Computed values

LAK with a full core hole on r²SCAN geometries predicts that the O atom (of those within 4 Å) whose 1s level changes most at an O vacancy (charge +2) in a-In-Zn-O (cation ratio In:Zn = 2:1) (remark: such values missed their lab check; a learned potential made the glass; some sites aren't minima in HSE06; some sites include a lasting rearrangement of the glass) has a scatter (1σ) of the shift of the centroid of the O K-edge absorption (over 35 sites) of 0.23 eV, a shift of the centroid of the O K-edge absorption (relative to the same atom without the defect, mean over the 4 sites where it's bonded to 2 In and 1 Zn) of -0.29 eV, a shift of the centroid of the O K-edge absorption (relative to the same atom without the defect, mean over the 3 sites where it's bonded to 2 In and 2 Zn) of 0.12 eV, a shift of the centroid of the O K-edge absorption (relative to the same atom without the defect, mean over the 4 sites where it's bonded to 3 In) of -0.01 eV, a shift of the centroid of the O K-edge absorption (relative to the same atom without the defect, mean over the 9 sites where it's bonded to 3 In and 1 Zn) of -0.08 eV and a shift of the centroid of the O K-edge absorption (relative to the same atom without the defect, mean over the 12 sites where it's bonded to 4 In) of -0.27 eV.